DFT results

At the HISS level, oxygen vacancy near the a-HfO2/a-InGaZn4O7 interface (0.2 Å into the amorphous HfO2 from interface 1, total charge 0, reaction: the O vacancy + H2 → 2 H on its cations) (remark: one path at one site in one model; not checked against measurements) shows a ΔE = E_final − E_initial of -1.75 eV. According to r2SCAN, oxygen vacancy near the a-HfO2/a-In2O3 interface (6.5 Å into the amorphous In2O3 from interface 1, total charge +2, reaction: H in the O vacancy + H on a nearby anion → the vacancy + H2) (remark: one path at one site in one model; the reactants have a lower arrangement; the products have a lower arrangement; not checked against measurements) has a ΔE = E_final − E_initial of 0.41 eV. At the HSE06 level, an As• defect bonded to one each of Al, Ga and In near the Al2O3/In0.5Ga0.5As(001) (As-terminated) interface (1.1 Å into the In0.5Ga0.5As from interface 1, the upper As-terminated (001) face of In0.5Ga0.5As against Al2O3, total charge 0, reaction: As• + H2 → As-H + H) (remark: one path at one site in one model; the released atom ends up bonded, not free; not checked against measurements) shows a ΔE = E_final − E_initial of -0.29 eV. At the RPBE level, a Si dangling bond (backed by two O and one Si) near the interface of SiO2 on Si(001) (model 2) (0.9 Å into the amorphous SiO2 from interface 1, total charge 0, reaction: Si-H → bare Si + H on a nearby anion) (remark: one path at one site in one model; the same calculation in HSE06 missed its lab check) shows a ΔE = E_final − E_initial of 2.33 eV. At the HISS level, a Si dangling bond (backed by two Si and one O) near the interface of HfO2/SiO2 on Si(001) (0.6 Å into the Si from interface 1, the upper (001) face of Si against SiO2, total charge 0, reaction: Si• + H2O → Si-OH + H) (remark: one path at one site in one model; the molecule starts bonded to another atom; the released atom ends up bonded, not free; an end point may not be fully relaxed; the path dips below its end; not checked against measurements) shows a ΔE = E_final − E_initial of 1.53 eV. At the HSE06 level, a Si dangling bond (backed by three C) near the interface of SiO2 on 4H-SiC(11-20) (0.8 Å into the 4H-SiC from interface 2, total charge +1, reaction: Si-H + H in a bond of the channel → bare Si + H2) (remark: one path at one site in one model; an end point may not be fully relaxed; the path dips below its start; this method missed its lab check) shows a ΔE = E_final − E_initial of -0.30 eV. At the LC-ωPBE level, a Si dangling bond (backed by two Ge and one Si) near the interface of HfO2/SiO2 on Si0.75Ge0.25(001) strained to Si (0.6 Å into the Si0.75Ge0.25 from interface 4, the lower (001) face of Si0.75Ge0.25 against SiO2, total charge 0, reaction: Si• + HF → Si-F + H) (remark: one path at one site in one model; the released atom ends up bonded, not free; not checked against measurements) shows a ΔE = E_final − E_initial of 0.10 eV. At the HSE06 level, an N dangling-bond defect (Ga2Al back-bonded) in the near-interface region of the Al2O3/Al0.25Ga0.75N(0001) stack (1.1 Å into the Al0.25Ga0.75N from interface 2, the N face, (000-1), of Al0.25Ga0.75N against Al2O3, total charge 0, reaction: N• + H2 → N-H + H) (remark: one path at one site in one model; the start was held apart, and is no minimum; not checked against measurements) shows a ΔE = E_final − E_initial of -0.61 eV. At the HISS level, dangling bond on a silicon atom with two Si and one O nearest neighbors, in the vicinity of the HfO2/Si(001) interface (0.4 Å into the Si from interface 1, the upper (001) face of Si against HfO2, total charge +1, reaction: Si-H + H on an anion → bare Si + H2) (remark: one path at one site in one model; the end was held apart, and is no minimum; the same calculation in HSE06 missed its lab check) shows a ΔE = E_final − E_initial of 2.53 eV. At the LC-ωPBE level, a Si dangling bond (backed by two Si and one Ge) near the interface of nitrided SiO2 on Si0.75Ge0.25(110) strained to Si (0.6 Å into the Si0.75Ge0.25 from interface 1, total charge 0, reaction: Si• + H2 → Si-H + H) (remark: one path at one site in one model; the released atom ends up bonded, not free; an end point may not be fully relaxed; the path dips below its end; the same calculation in HSE06 missed its lab check) shows a ΔE = E_final − E_initial of 0.41 eV. According to r²SCAN+rVV10, an O vacancy near the interface of amorphous Al2O3 on amorphous In3GaZn2O8 (0.6 Å into the amorphous In3GaZn2O8 from interface 2, total charge 0, reaction: the O vacancy + H2 → 2 H on its cations) (remark: one path at one site in one model; the products have a lower arrangement; not checked against measurements) has a ΔE = E_final − E_initial of -0.45 eV. According to HISS, a regular In-O bond near the interface of amorphous SiO2 on amorphous InGaZnO4 (model 2) (0.4 Å into the amorphous SiO2 from interface 1, total charge 0, reaction: among the atoms of In-O + H2, a step that breaks H-H and forms In-H and O-H) (remark: one path at one site in one model; not checked against measurements) has a ΔE = E_final − E_initial of 1.28 eV. According to r²SCAN+rVV10, an N dangling bond (backed by three Ga) near the interface of Al2SiO5 on GaN(0001) (1.1 Å into the GaN from interface 2, the N face, (000-1), of GaN against Al2SiO5, total charge 0, reaction: among the atoms of N• + H2, a step that breaks N-H and forms N-H) (remark: one path at one site in one model; not checked against measurements) has a ΔE = E_final − E_initial of 0.00 eV. At the r²SCAN+rVV10 level, a N3≡Ga• dangling bond near the SiO2/GaN polar-face interfaces (0.7 Å into the GaN from interface 1, the Ga face, (0001), of GaN against SiO2, total charge 0, reaction: among the atoms of Ga• + HF, a step that breaks N-Ga, Ga-F and O-H and forms Ga-H, Ga-F and Ga-O) (remark: one path at one site in one model; not checked against measurements) shows a ΔE = E_final − E_initial of 1.19 eV. At the r2SCAN level, a normal Ge-Ge bond near the interface between nitrided GeO2 and Ge(001) (1.1 Å into the Ge from interface 2, total charge 0, reaction: among the atoms of Ge-Ge + H2O, a step that breaks Ge-Ge and O-H and forms Ge-H and Ge-H) (remark: one path at one site in one model; not checked against measurements) shows a ΔE = E_final − E_initial of 0.92 eV.